{"compound": "monolayer CuInP₂Se₆ with a CuInP₂S₆-type structure", "system": "at +4% biaxial strain, relaxed from a polar start, dipole pointing up", "method": "PBEsol", "remark": "the same calculation in r2SCAN+rVV10 missed its lab check", "height of the mobile cation above the layer's middle [Å]": 1.310}